Calculated properties

cadmium(II) telluride (F-43m), vacant Cd site at the Cd-core 30° Shockley partial dislocation, Burgers vector 1/6⟨112⟩, line along ⟨110⟩, glide plane (111), core structure: glide set, unreconstructed, one defect per 18.5 Å of line | r2SCAN (remark: this method missed its lab check in Si; includes the potential of a charged line, which depends on the cell) | binding energy to the dislocation (positive if they attract, charge -2) 1.33 eV
the reaction Ni(tmeda)Cl2* + SiH3* → Ni(tmeda)Cl* + SiH3Cl* on Ni/Si-terminated NiSi(010) (axes b < a < c), tmeda: tetramethylethylenediamine | rev-vdW-DF2 (remark: this method missed its lab check; a pose with a barely broken bond is lower; the path may rise further; only an estimate, as no saddle converged) | activation barrier from the separately adsorbed reactants 0.32 eV
gallium mononitride (P6$_3$mc), Ca replacing Ga at an edge-type threading dislocation with an a-type Burgers vector, Burgers vector 1/3⟨11-20⟩, line along [0001], glide plane (1-100), core structure: 5/7 ring, one defect per 10.4 Å of line | HSE06 on r²SCAN geometries (remark: the same calculation in r2SCAN missed its lab check in Si) | binding energy to the dislocation (positive if they attract, Fermi level 1.6 eV above the valence band) 2.22 eV | binding energy to the dislocation (positive if they attract, Fermi level 2.8 eV above the valence band) 2.03 eV
an As vacancy near the interface of pseudomorphic In0.5Al0.5As on In0.5Ga0.5As(001), 3.7 Å into the In0.5Ga0.5As from interface 1, at a site bonded to 2 Ga + 2 In | HSE06 (remark: one site in one model; one charge is only metastable; the defect moves or rebonds away from this site; not converged with the cell's size; this method missed its lab check) | transition level above valence band of In0.5Ga0.5As (-1/-3) 1.08 eV | transition level below conduction band of In0.5Ga0.5As (-1/-3) -0.57 eV | transition level above valence band of In0.5Al0.5As (-1/-3) 1.31 eV | transition level below conduction band of In0.5Al0.5As (-1/-3) 0.03 eV | transition level above valence band of In0.5Ga0.5As (-2/-3) 0.99 eV | transition level below conduction band of In0.5Ga0.5As (-2/-3) -0.48 eV
surface reaction Al(CH$_3$)$_3$Cl(ads) + Rh(CO)$_2$(ads) → Al(CH$_3$)$_2$Cl(ads) + Rh(CH$_3$)(CO)$_2$(ads) on Rh(100) | optB88-vdW//rev-vdW-DF2 (remark: the same calculation in rev-vdW-DF2 missed its lab check; the path may rise further; a lower minimum lies just before the saddle; only an estimate, as no saddle converged; further bonds break past the saddle) | activation barrier from the separately adsorbed reactants 0.45 eV
α-quartz silicon(IV) oxide, $\mathrm{Al_{Si}}$–$\mathrm{Ge_{Si}}$, total magnetic moment 2 μB for q = +1 and 1 μB for q = 0, metastable configuration at q = +1 | DD-r²SCAN (remark: the pair isn't bound at some charges) | transition level above valence band (+1/0) 1.69 eV | transition level below conduction band (+1/0) 8.89 eV
HCl adsorbed on Al/Co-terminated CoAl(110) precovered with 6.6 H per nm², 0.91 nm² cell | r²SCAN+rVV10//rev-vdW-DF2 (remark: the same calculation in rev-vdW-DF2 missed its lab check on clean surfaces; the slab's lower magnetic state isn't used) | adsorption energy (negative if bound) -0.28 eV | change in adsorption energy from the clean surface (positive if weaker) -0.02 eV
Si$_2$Cl$_6$ adsorbed on Si-terminated NiSi$_2$(111) precovered with 15.6 Ni per nm², slab cell with a surface area of 1.15 nm² | RPBE//rev-vdW-DF2 (remark: the same calculation in rev-vdW-DF2 missed its lab check on clean surfaces; it binds differently on the clean surface) | change in adsorption energy from the clean surface (positive if weaker) 0.13 eV
elemental silicon, $\mathrm{S_{Si}}$–$\mathrm{O_{i}}$, ground-state configuration in each charge state | HSE06 | transition level above valence band (+1/0) 0.79 eV | pressure coefficient of the transition level's height above the valence band (+1/0) -58 meV/GPa | pressure coefficient of the transition level's depth below the conduction band (+1/0) 40 meV/GPa
hydroxylated hexagonal La$_2$O$_3$(0001) (10.0 OH nm⁻²), reaction OH* + NH3 → NH2* + H2O (surface group's replacement), in-plane supercell area 1.20 nm² | HSE06-D3(BJ)//r²SCAN+rVV10 (remark: not checked against measurements) | adsorption energy before reaction (negative if bound) -0.60 eV | reaction energy (from the separated reactants to the separated products, at the best site found) 0.82 eV
periodic bulk crystal of CuBr (F-43m), etch reaction CuBr(s) + NH3(g) → CuBr(NH3)(g) | rev-vdW-DF2//r²SCAN+rVV10 (remark: only r2SCAN+rVV10 has a lab check's verdict) | overall reaction energy per atom removed 0.35 eV
hydroxylated m-HfO$_2$(001) with 7.6 bridging OH/nm², band of the symmetric Mo-O stretch of O bonded to two Hf and Mo (one mode per cell) at the reacting site after the step O-H* + O-MoO2Cl* → (O)2MoO2* + HCl (earlier: MoO2Cl2 binds at O-H and loses Cl as HCl), 1.1 nm² per periodic cell | PBEsol (remark: the product may have lower forms) | mean length of the stretching bonds 1.953 Å
H_i in a-Sn-Zn-O (Sn:Zn = 1:2), average of O sites with first-shell composition Sn2Zn2 | r2SCAN (remark: a learned potential made the glass; not checked against measurements) | energy relative to the average O site (charge +1) 0.29 eV
amorphous mixed oxide of indium, gallium and zinc in the atomic proportions 5:1:6, O atom (bonded to 3 In and 1 Zn; 3.92 Å from the defect) at interstitial H (charge -1; as a hydroxyl; nearest metals In at 2.6 Å, In at 2.6 Å, In at 2.6 Å, Ga at 2.7 Å and Zn at 2.9 Å) | LAK on r²SCAN geometries (remark: such values missed their lab check; a learned potential made the glass; it may ionize in a larger cell; metals trap two of the electrons, and in HSE06 such forms are almost never as stable as charge +1; includes a lasting rearrangement of the glass) | quadrupole coupling C_Q of ¹⁷O 2.64 MHz
oxygen vacancy in amorphous In–Ga–O (In:Ga = 1:2), 180-atom supercell, sample 4 | HSE06 + transition-state theory with r²SCAN prefactors (remark: a learned potential made the glass; not checked against measurements; corrected for the glass's own relaxation) | activation energy of the defect's diffusivity (charge +2, 100 to 400 °C) 1.45 eV | log10 of the diffusivity's Arrhenius prefactor in cm²/s (charge +2, 100 to 400 °C) -0.7
(CH3)2NNH2* → CH3N(CH2)NH2* + H* step on ruthenium(0001) carrying 1.9 preadsorbed 1,3-cyclohexadiene (chd) molecules per nm², 1.59 nm² cell, chd: 1,3-cyclohexadiene | r²SCAN+rVV10//rev-vdW-DF2 (remark: the same calculation in rev-vdW-DF2 missed its lab check on clean surfaces' barriers) | activation barrier from the adsorbed reactant 0.56 eV